## SiH3SiHSiH3 adsorbed on Si-terminated IrSi(011) (axes b < a < c) precovered with 2.5 CH2CHCH2 per nm², surface cell area 1.57 nm²
rev-vdW-DF2 results
remark: the layer rearranges into a higher form than its reference, and a lower one may exist; an adsorbate has partly split
minimum adsorbate–surface Si–Ir distance: 2.34 angstrom
shortest bond from adsorbate Si to surface Si: 2.51 angstrom
minimum adsorbate–surface H–Si distance: 1.70 angstrom
longest Si-H bond length in the adsorbate: 1.67 angstrom
maximum Si–Si bond distance in the adsorbate: 2.73 angstrom